compound, symmetry, system, theory, closest H-Si contact [angstrom], closest H-Ti contact [angstrom], separation between H and the nearest non-vacant Si site of the ideal lattice [angstrom], H displacement from the center of the nearest Ti vacancy [angstrom]
TiSi2, Fddd, "H trapped at a vacancy of Ti, H next to 2 Si and 1 Ti", r2SCAN meta-GGA, 1.71, 1.85, 1.54, 1.7